Formula  Space group  Case  Theory  Calculated E_gap [eV]
Ag₂CuAl₄  Imm2  (110) slab, 11.3-Å-thick slab  HSE06  0.00